DFT results

* SnSSe (R3m): DFT (PBE) Hill shear modulus 21.63 GPa, VRH Young's modulus 53.54 GPa, elastic stiffness constant C11 67.25 GPa, elastic stiffness constant C12 20.03 GPa, elastic stiffness constant C13 15.25 GPa
* AlGa₂InO₆ (R3): MACE-MPA-0+D3(BJ) (machine-learned potential) Hill shear modulus 90.07 GPa, VRH Young's modulus 234.1 GPa, elastic stiffness constant C11 351.9 GPa, elastic stiffness constant C12 156.7 GPa, elastic stiffness constant C13 113.4 GPa, elastic stiffness constant C33 295.2 GPa
* magnesium tin nitride (P3m1), on the lattice of MgGeN2: PET-MAD-S 1.6 (machine-learned potential) Hill shear modulus 53.77 GPa, VRH Young's modulus 150.2 GPa, elastic stiffness constant C11 342.2 GPa, elastic stiffness constant C12 216.5 GPa, elastic stiffness constant C13 177.8 GPa, elastic stiffness constant C33 352.7 GPa
* AgAlPtRu₂ (I4mm): SevenNet-l3i5 (machine-learned potential) Hill shear modulus 35.65 GPa, VRH Young's modulus 99.85 GPa, elastic stiffness constant C11 215.7 GPa, elastic stiffness constant C12 153.4 GPa, elastic stiffness constant C13 158.8 GPa, elastic stiffness constant C33 164.1 GPa
* ordered Ga₀.₅Al₀.₅Ru (Fm3̄m), on the lattice of GaNi2Al: PET-OMat-S (machine-learned potential) Hill shear modulus 145.5 GPa, VRH Young's modulus 382.9 GPa, elastic stiffness constant C11 482.4 GPa, elastic stiffness constant C12 279.0 GPa, elastic stiffness constant C44 184.9 GPa, Poisson's ratio (Hill) 0.316
* AsGaIn₂Sb₂ (Cm): PET-MAD-S 1.6 (machine-learned potential) Hill shear modulus 25.60 GPa, VRH Young's modulus 65.24 GPa, Poisson's ratio (Hill) 0.274, empirically estimated Vickers hardness 3.866 GPa, aggregate compressional wave velocity VP 3.837 km/s, transverse wave speed cT in a polycrystalline solid 2.140 km/s
* NiSb₃Sc₅ (P6₃/mcm): MACE-MPA-0 (machine-learned potential) Hill shear modulus 37.70 GPa, VRH Young's modulus 95.69 GPa, elastic stiffness constant C11 140.1 GPa, elastic stiffness constant C12 60.32 GPa, elastic stiffness constant C13 33.81 GPa, elastic stiffness constant C33 101.4 GPa
* C₃Sn₅ (P4̄3m): PET-OMat-S (machine-learned potential) Hill shear modulus 37.06 GPa, VRH Young's modulus 95.94 GPa, elastic stiffness constant C11 116.2 GPa, elastic stiffness constant C12 58.53 GPa, elastic stiffness constant C44 43.85 GPa